Simulation summary

* fluorine-doped silicate glass (SiOF) with 7 at% F (Si$_{36}$F$_{8}$O$_{68}$ supercell), one H2O molecule, at the TS, bottleneck of one cell, ring = 8 Si + 8 O, d(bottleneck center–nearest atom) = 2.32 Å in the unperturbed host, guest–host d$_{min}$ = 1.85 Å for H···O: r2SCAN+rVV10 (remark: the glass is a bond-switching model) Bader charge q$_{mol}$ of the molecule 0.00 e, bond length (maximum over the molecule's bonds) 0.967 Å, maximum host-atom displacement 0.33 Å, deformation energy of the glass 0.22 eV